At the r²SCAN level, the hafnium zirconium titanium oxide Hf2ZrTiO8 (No. 38) shows a calculated minimum direct band gap of 3.308 eV.
At the GW (G0W0 from PBE) level, the lead zirconium bromide PbZrBr6 (No. 149) shows a calculated minimum direct band gap of 4.514 eV.
At the r²SCAN level, SnSiO4 (F-43m) shows a calculated minimum direct band gap of 3.757 eV.
At the PW91 level, the barium calcium titanium oxide BaCaTi2O6 (No. 123) shows a calculated minimum direct band gap of 1.851 eV.
At the PBE level, AuAlAsBr (No. 160) (on the lattice of AuAlAsCl) shows a calculated minimum direct band gap of 0.960 eV.
According to PBEsol, Na4TiP2O9 (No. 67) has a calculated minimum direct band gap of 2.960 eV.
In experiments on unstrained SiC (3C, F-43m), the smallest direct gap is 6.0 eV (298 K). According to GFN1-xTB (tight binding), 8H-SiC (+1.6% uniaxial strain along [1-100]) has a calculated minimum direct band gap of 2.825 eV.
At the HSE06@PBE level, Au4ClI3 (Cm) (at 0.5 GPa) shows a calculated minimum direct band gap of 2.718 eV.
According to HSE06, ilmenite-type ZnGeO3 (R-3) has a calculated minimum direct band gap of 4.491 eV.
According to HSE06, Sb2Se2Te (R3m) (+1% biaxial strain in the (0001) plane) (remark: doubtful: the step to a band edge, which was taken from another method's bands, may not hold here) has a calculated minimum direct band gap of 0.209 eV.
At the HSE06@PBE level, HgInGaTe4 (I-4) (+2.25% biaxial strain in the (001) plane, other dimensions held) shows a calculated minimum direct band gap of 1.104 eV.
When unstrained AlN (wurtzite, P63mc) is measured, the band gap is 6.28 eV (300 K). According to LDA, wurtzite AlN (-0.8% biaxial strain in the (10-10) plane) has a calculated minimum direct band gap of 4.552 eV.
According to B3PW91, HfSSe (No. 156) (-0.5% biaxial strain in the (0001) plane) has a calculated minimum direct band gap of 2.792 eV.
According to GW (G0W0 from PBE), NaSi2N3 (No. 36) (-2.4% uniaxial strain along [010]) has a calculated minimum direct band gap of 6.216 eV.
According to LAK, RbYOTe (No. 25) (-2.25% biaxial strain in the (001) plane, other dimensions held) has a calculated minimum direct band gap of 0.345 eV.
At the HSE06 level, La3AgSiS7 (No. 173) (-2.25% uniaxial strain along [0001], other dimensions held) shows a calculated minimum direct band gap of 2.927 eV.
At the LDA level, ordered MoSe0.5Te1.5 (No. 156) shows a calculated minimum direct band gap of 0.820 eV.
According to HSE06, B3PAsSb (No. 8) has a calculated minimum direct band gap of 1.683 eV.
At the HSE06@PBE level, PbSrSn2O6 (P-6m2) (at 3 GPa) shows a calculated minimum direct band gap of 4.206 eV.
According to GW (G0W0 from PBEsol), CuPt-ordered Ga0.5Al0.5As (No. 160) has a calculated minimum direct band gap of 1.709 eV.
At the PBEsol+SOC level, GaAl3P2As2 (No. 6) (+2.4% uniaxial strain along [001], other dimensions held) shows a calculated minimum direct band gap of 1.026 eV.
According to HSE06, a 2D sheet of ordered SnS0.5Se1.5 (remark: doubtful: the cells may differ in a second way, such as a distortion that only some of them made, so their differences needn't come from the stated change) has a calculated minimum direct band gap of 1.671 eV.
At the GW (G0W0 from PBE) level, SnSiC2 (P-4m2) (-3% biaxial strain in the (110) plane) shows a calculated minimum direct band gap of 2.602 eV.
According to PBE0, GaAlPSb (No. 25) (+1% biaxial strain in the (010) plane) (remark: doubtful: the step to a band edge, which was taken from another method's bands, may not hold here) has a calculated minimum direct band gap of 1.674 eV.